Computed values

Formula  System  Theory  Remark  Result
a-GaZnO (Ga:Zn = 5:1)  O atom (bonded to 1 Ga and 2 Zn; to 2 Ga and 2 Zn without the defect; 3.21 Å from the defect) at interstitial H (charge +1; as a hydroxyl; nearest metals Ga at 2.3 Å, Ga at 2.5 Å, Zn at 2.6 Å, Ga at 2.6 Å and Zn at 3.1 Å)  r²SCAN  such values missed their lab check; a learned potential made the glass  quadrupole coupling C_Q of ¹⁷O 4.94 MHz; field-gradient asymmetry η 0.76
a-InZnO (In:Zn = 1:5)  O atom (bonded to 4 Zn; 2.59 Å from the defect) at interstitial H (charge -1; as H on metal; nearest metals Zn at 1.7 Å, Zn at 1.8 Å, Zn at 2.2 Å, Zn at 2.7 Å and Zn at 2.7 Å)  LAK on r2SCAN geometries  such values missed their lab check; a learned potential made the glass; usually not the lowest form at this charge  quadrupole coupling C_Q of ¹⁷O 2.17 MHz